Calculated properties

1. Pt$_2$Cu$_3$ in No. 166: DFT (r2SCAN) resistivity times mean free path along worst axis 14.4 ×10⁻¹⁶ Ω m²